| Crystal | Symmetry | expt. | Method | Result |
|---|---|---|---|---|
| ScSbO4 | P2/c | - | Boltzmann equation in r²SCAN | Wigner coherence term as a fraction of the total lattice thermal conductivity at 300 K (r2SCAN, Boltzmann transport) 2.07 %; r2SCAN Boltzmann-transport lattice thermal conductivity anisotropy (highest/lowest direction) at 300 K 1.24; smallest principal value of the lattice thermal conductivity tensor at 300 K from the Boltzmann transport equation with r²SCAN 14.56 W/(m K); average relative linewidth ⟨Γ/ω⟩ at 300 K from the r2SCAN phonon Boltzmann equation 1.01 %; average lattice thermal conductivity at 300 K from the Boltzmann transport equation with r2SCAN 15.87 W/(m K) |
| LuHO | #62 | - | Boltzmann equation in r²SCAN | Wigner coherence term as a fraction of the total lattice thermal conductivity at 300 K (r2SCAN, Boltzmann transport) 2.00 %; r2SCAN Boltzmann-transport lattice thermal conductivity anisotropy (highest/lowest direction) at 300 K 1.19; smallest principal value of the lattice thermal conductivity tensor at 300 K from the Boltzmann transport equation with r²SCAN 11.39 W/(m K); average relative linewidth ⟨Γ/ω⟩ at 300 K from the r2SCAN phonon Boltzmann equation 1.80 %; average lattice thermal conductivity at 300 K from the Boltzmann transport equation with r2SCAN 12.61 W/(m K); r2SCAN orientationally averaged lattice thermal conductivity κ_lat for 20 nm grains at 300 K 4.2 W/(m K) |
| moissanite-6H (SiC) | - | thermal conductivity 4.9 W/(cm K), or 490 W/(m K) (6H, 293 K, doping 1e17 cm-3) | Boltzmann equation in r²SCAN | Wigner coherence term as a fraction of the total lattice thermal conductivity at 300 K (r2SCAN, Boltzmann transport) 0.20 %; maximum-to-minimum directional phonon thermal conductivity ratio at 300 K from the r²SCAN functional 1.6; smallest principal value of the lattice thermal conductivity tensor at 300 K calculated with the r²SCAN functional 267.18 W/(m K); average frequency-normalised phonon broadening at 300 K at the r2SCAN level 0.1 %; average lattice thermal conductivity at 300 K from the Boltzmann transport equation with r2SCAN 369.51 W/(m K) |
| phenacite-type Ge3N4 | - | - | Boltzmann equation in r²SCAN | Wigner coherence term as a fraction of the total lattice thermal conductivity at 300 K (r2SCAN, Boltzmann transport) 0.29 %; maximum-to-minimum directional phonon thermal conductivity ratio at 300 K from the r²SCAN functional 2.7; smallest principal value of the lattice thermal conductivity tensor at 300 K calculated with the r²SCAN functional 38.96 W/(m K); average frequency-normalised phonon broadening at 300 K at the r2SCAN level 0.2 %; average lattice thermal conductivity at 300 K from the Boltzmann transport equation with r2SCAN 60.74 W/(m K) |